Computed values

## amorphous In-Zn oxide (In:Zn = 1:5), 14 non-hydroxyl O atoms (those within 4 Å of the defect) at interstitial H (charge +1; as a hydroxyl; nearest metals Zn at 2.3 Å, Zn at 2.4 Å, Zn at 2.6 Å, Zn at 2.7 Å and Zn at 2.8 Å)
DFT (r2SCAN) results
remark: not checked against measurements; a learned potential made the glass; includes a lasting rearrangement of the glass; without the cell's charged background, about 0.2 eV higher per unit of positive charge
initial-state contribution to the mean oxygen 1s binding-energy shift from the same atoms in the absence of the defect: 0.03 eV